LaMn2Pt3 intermetallic (P6/mmm, No. 191) was studied in DFT-r2SCAN, where its absolute value of the spin moment μ_S at the Mn site (SOC included) equals 3.89 μB, its absolute value of the spin moment μ_S at the Pt site (SOC included) equals 0.25 μB and its net μ_spin (SOC) equals 8.36 μB per formula unit.